r2SCAN predicts that the (311) surface of Ba3WO6 (Fm-3m) (remark: perhaps lowered by a distortion) has an E_surf of 0.8 J/m².